Computed values

Formula, Case, Theory, Remark, As 3d CLS vs. the same atom with the defect absent [eV]
Al₂O₃ on the As-terminated In₀.₅Ga₀.₅As(001) surface, "As atom (bonded to 1 Ga at 2.45 Å, 1 Al at 2.66 Å and 1 In at 2.67 Å; 1.6 Å from the defect's centre; 0.7 Å into the In0.5Ga0.5As from the interface) at an As dangling bond (backed by one Al, one Ga and one In) with added F (charge -1; spin moment 1 μB; 0.3 Å into the In0.5Ga0.5As from the interface) in a stack", HSE06 ΔSCF, atoms' shifts narrowly missed their lab check; one small model of the interface; the alloy is an ordered stand-in; the mean of any spin-split line; the passivant doesn't stay bonded at the defect; the defect has rebonded away from its first site, -1.52